Simulation summary

Y₂Cu₂Cd [Immm, no. 71] by r2SCAN => mean density of states in a window of roughly ±0.2 eV centred on E_F 0.675 states/eV per atom
Ba₂TiTaO₆ [Fm-3m, no. 225], under 4.5 GPa by revTPSS => mean density of states in a window of roughly ±0.2 eV centred on E_F 0.207 states/eV per atom
VSTe [R-3m] by OFR2 => mean density of states in a window of roughly ±0.2 eV centred on E_F 0.660 states/eV per atom, spin polarization near the Fermi level 73.96 %, maximum site-projected spin moment 1.264 Bohr magnetons
AgPtAu₆ [I4/mmm, no. 139], under biaxial strain of +0.75% in the (110) plane by r2SCAN (remark: doubtful) => mean density of states in a window of roughly ±0.2 eV centred on E_F 0.288 states/eV per atom, strain energy 0.777 meV per atom
Sc₄ZrNi₅ [P4/mmm, no. 123] by r2SCAN => mean density of states in a window of roughly ±0.2 eV centred on E_F 0.749 states/eV per atom
Ti6CdSn [Pmm2], on the lattice of Ti6InSn by r2SCAN => mean density of states in a window of roughly ±0.2 eV centred on E_F 0.854 states/eV per atom
NbSnSe₄, isolated sheet, +2% equibiaxial in-plane strain by r2SCAN => mean density of states in a window of roughly ±0.2 eV centred on E_F 0.478 states/eV per atom, strain energy 6.999 meV per atom, mean normal membrane stress (tension positive) 1.285 N/m
Ta2IrAl5 [C2/m] by HSE06 => mean density of states in a window of roughly ±0.2 eV centred on E_F 0.403 states/eV per atom, polycrystalline shear modulus in the Voigt-Reuss-Hill approximation 61.22 GPa, polycrystalline Young's modulus (Hill) 163.2 GPa, Poisson's ratio (Hill) 0.333, aggregate compressional wave velocity V_P 5.191 km s⁻¹, polycrystalline transverse sound velocity 2.598 km s⁻¹
face-centered cubic Rh, under biaxial strain of -2% in the (110) plane by HSE06 => mean density of states in a window of roughly ±0.2 eV centred on E_F 0.857 states/eV per atom, average Fermi velocity 8.238 10⁵ m/s, strain energy 20.79 meV per atom, average of the two in-plane principal stresses (tension taken as positive) -12.69 GPa
FePt₂Ni₃ [Pmmm, no. 47], under 4 GPa by TM => mean density of states in a window of roughly ±0.2 eV centred on E_F 0.980 states/eV per atom, spin polarization near the Fermi level -52.50 %, maximum site-projected spin moment 2.920 Bohr magnetons
CoFe₂Zn [P4mm, no. 99] by r2SCAN => mean density of states in a window of roughly ±0.2 eV centred on E_F 0.311 states/eV per atom, average Fermi velocity 5.206 10⁵ m/s, spin polarization near the Fermi level -1.96 %, maximum site-projected spin moment 2.867 Bohr magnetons
RuCrCoGa [F-43m, no. 216] by LDA => mean density of states in a window of roughly ±0.2 eV centred on E_F 0.697 states/eV per atom, average Fermi velocity 1.015 10⁵ m/s, spin polarization near the Fermi level 91.34 %, maximum site-projected spin moment 1.523 Bohr magnetons
FePt5 [P4/mmm] by BEEF-vdW => mean density of states in a window of roughly ±0.2 eV centred on E_F 1.396 states/eV per atom, spin polarization near the Fermi level -5.90 %, maximum site-projected spin moment 3.063 Bohr magnetons, atomic orbital magnetic moment (most magnetic element) 0.063 Bohr magnetons
MoZn [I4/mmm, no. 139], under biaxial strain of +1% in the (100) plane by PBEsol => mean density of states in a window of roughly ±0.2 eV centred on E_F 0.384 states/eV per atom, strain energy 2.874 meV per atom, average of the two in-plane principal stresses (tension taken as positive) 3.131 GPa
SrMgPt₂Si₂ [P-3m1, no. 164] by OFR2 => mean density of states in a window of roughly ±0.2 eV centred on E_F 0.371 states/eV per atom
La₃Ru₂Ge₃ [C2/m, no. 12], under biaxial strain of +2% in the (010) plane by r2SCAN+D3(BJ) => mean density of states in a window of roughly ±0.2 eV centred on E_F 0.474 states/eV per atom, strain energy 7.785 meV per atom, average of the two in-plane principal stresses (tension taken as positive) 2.566 GPa